DFT results

TiHfZn4 (F-43m) was studied in HSE12, where its computed band gap equals 0.00 eV. Within LDA, MgCdPt2In2 (P-4m2) (remark: doubtful: it includes the strain energy of another functional's geometry) is found to have an enthalpy of formation of -0.47 eV per atom. Within SCAN, W4Se3STe4 (Cm) is found to have a directionally averaged hole effective mass (harmonic mean) of 1.257 m_0. Within HISS, β-niobium hemicarbide is found to have a DOS near E_F (about ±0.4 eV) of 0.313 states/eV per atom. Within LDA, BaMgAl2Ga (F222) is found to have a DOS near E_F (about ±0.4 eV) of 0.355 states/eV per atom and an energy relative to the composition-weighted average of BaMgGa3 and BaMgAl3 in their I-4m2 forms of 28.25 meV atom⁻¹. Within SevenNet-l3i5 (machine-learned potential), V5Pd (Cmmm) is found to have a minimum optical phonon frequency ω_min at the Γ point (imaginary modes negative) of -51.65 cm⁻¹. Within r²SCAN+rVV10, W3MoSe2Te6 (P3m1) (+2.4% uniaxial strain parallel to [1-100]) is found to have a minimum optical phonon frequency ω_min at the Γ point (imaginary modes negative) of 15.04 cm⁻¹. ZrV3C4 (Pmm2) was studied in PET-OMat-S (machine-learned potential) (remark: doubtful: it relaxed to a cell whose proportions differ from the given one's by over 8%), where its enthalpy of formation equals 0.01 eV per atom. Ga3AlNAs3 (Amm2) was studied in PBEsol, where its enthalpy of formation equals -0.18 eV per atom. Rb2MgCdAs2 (P-4m2) was studied in r²SCANh, where its computed band gap equals 1.34 eV. Within MS-B86bl, SrMg2SbBi (P3m1) is found to have an atomic volume of 32.0 Å³/atom. Within PBEsol, AgAlCl3Br (P1) is found to have a Debye temperature (elastic) of 110.3 K. Within PBEsol, Pb3MgS3Se (R3m) is found to have a directionally averaged hole effective mass (harmonic mean) of 0.182 m_0. Ti8ZnCd (Cmmm) was studied in PET-MAD-S 1.6 (machine-learned potential), where its G_VRH equals 37.44 GPa, its Young's modulus (Voigt–Reuss–Hill average) equals 99.67 GPa, its frequency of the highest optical mode at Γ in the computed cell equals 241.9 cm⁻¹, its energy relative to the composition-weighted average of Ti4Zn and Ti4Cd in their I4/mmm forms equals 16.61 meV atom⁻¹, its ν_H equals 0.331 and its v_L (polycrystal) equals 5.259 km s⁻¹. Within PBEsol, HfAuAl (F-43m) (biaxially strained by +0.5% in the (001) plane) is found to have an E(ε) − E(0) of 0.532 meV atom⁻¹ and a mean in-plane stress σ_∥ (positive = tensile) of 0.988 GPa. Al2PSb (I-42d) was studied in DD-RSH-CAM, where its computed band gap equals 1.85 eV. Within PET-OMAD-S (machine-learned potential), Mg4HgSTe4 (R3m) (lattice parameters set to Cd4HgSTe4 values) (remark: without LO-TO splitting) is found to have a highest phonon wavenumber at q = 0 (without LO–TO splitting) of 337 cm⁻¹. FePd3 (R-3m) was studied in optB88-vdW, where its net magnetic moment μ equals 1.04 μB/atom. In the lab, FePd3 (Cu3Au type, Pm-3m) shows a saturation moment per atom of 1 μB (approximate value). Within PET-MAD-S 1.6 (machine-learned potential), WNbSi (Pmmn) (remark: doubtful: it relaxed to a cell whose proportions differ from the given one's by over 8%) is found to have a minimum optical phonon frequency ω_min at the Γ point (imaginary modes negative) of 129.6 cm⁻¹. Zr2Si3C5 (Imm2) was studied in rVV10+SOC, where its DOS near E_F (about ±0.2 eV) equals 0.111 states/eV per atom. cristobalite-type PNO (I212121) (+0.8% uniaxial strain parallel to [100]) was studied in PET-OMat-S (machine-learned potential), where its atomic volume equals 13.1 Å³/atom. Within r²SCAN, AgInSSe (Cc) is found to have an atomic volume of 26.2 Å³/atom. Within LDA, MnAlTe (F-43m) (remark: not the ground state) is found to have a net magnetic moment μ of 1.20 μB/atom. Within r²SCAN+D3(BJ), MoSTe (R3m) (biaxially strained by +1% in the (0001) plane) is found to have a (0001) out-of-plane strain of -0.598 %.